Simulation summary

[rev-vdW-DF2] HfTa4Nb5 (P4/mmm), (101) surface, 12.9 Å film (remark: doubtful: it includes the strain energy of another functional's geometry): E_surf = 2.55 J/m²
[LDA] orthorhombic Cu2Se4SnTl2(110) (No. 42), 8.0 Å thick film: CBM depth below vacuum = 4.58 eV
[PBEsol] triclinic CuNb2O6(100) (No. 2), 10.9 Å thick film (remark: not the ground state): E_vac − E_VBM = 5.71 eV
[r2SCAN] monoclinic BaFeNiP2 (No. 5), neutral Ni monovacancy (V_{Ni}), supercell of 30 atoms: average DOS within approximately ±0.4 eV of the Fermi level = 0.508 states/eV per atom, net spin magnetization integrated over the cell = 0.043 Bohr magnetons, highest spin moment of any atom = 2.443 Bohr magnetons